| crystal | functional | log10 of the apparent D in m²/s | log10 of the permeability in mol/(m s Pa^½) |
|---|---|---|---|
| hydrogen in rhodium with 220 ppm of iridium at 165°C | PBE with harmonic transition-state theory and trapping | -11.89 | -14.79 |